Calculated properties

Task: estimate the PBE result for Ti<sub>2</sub>NiRuSb<sub>2</sub> (space group #122).
Answer: density ρ 7.48 g/cm³, signed distance to the hull of all other phases (positive above) -89 meV per atom and E<sub>coh</sub> per atom 5.18 eV atom⁻¹

Q: What does r2SCAN+rVV10 give for MgBeF<sub>4</sub> (space group #82)?
A: The atomic volume is 17.6 A^3/atom.

Q: What does PBE give for CrAsTe (space group #198)?
A: The magnetic moment is 1.00 μB per atom.

Task: estimate the r2SCAN result for RbTaO<sub>2</sub>(SeO<sub>4</sub>) (space group #39).
Answer: magnetic moment 0.00 μB per atom

Q: What does r2SCAN give for KNaS (space group Pnma)?
A: The atomic volume is 24.9 A^3/atom.

Task: estimate the HSE06 result for Cs<sub>2</sub>Zn<sub>3</sub>TeS<sub>3</sub> (space group #9).
Answer: theoretical minimum direct band gap 3.64 eV

Task: estimate the r2SCAN result for Sc<sub>2</sub>Ta<sub>6</sub>Be<sub>2</sub>C<sub>9</sub> (space group #166).
Answer: atomic volume 10.7 A^3/atom

Q: What does r2SCAN+U give for NaYNiRuO<sub>6</sub> (space group #7)?
A: The magnetic moment is 0.00 μB per atom.

Q: What does PBE give for aluminum antimonide (AlSb) (space group #166)?
A: The theoretical electronic band gap is 0.50 eV.
In experiments on AlSb (zincblende, F-43m), the band gap is 1.6 eV (0 K).

Task: estimate the r2SCAN+rVV10 result for Zr<sub>3</sub>Te<sub>3</sub>SeS (space group #166).
Answer: magnetic moment 0.00 μB per atom

Task: estimate the r2SCAN+U result for CoFeTa<sub>4</sub>O<sub>12</sub> (space group #65).
Answer: atomic volume 11.6 A^3/atom

Task: estimate the r2SCAN result for NbGaSi (space group #153).
Answer: formation enthalpy -0.34 eV atom⁻¹

Task: estimate the PBEsol result for Y<sub>3</sub>Co<sub>2</sub>C<sub>2</sub> (space group #119).
Answer: magnetic moment 0.00 μB per atom

Task: estimate the HSE06 result for Na3LuSb2 (space group I-42d).
Answer: theoretical electronic band gap 1.96 eV

Task: estimate the r2SCAN+U result for CoFeVO<sub>5</sub> (space group #12).
Answer: formation enthalpy -1.88 eV atom⁻¹

Q: What does HSE06 give for RuSi4P4 (space group P21)?
A: The theoretical minimum direct band gap is 1.88 eV.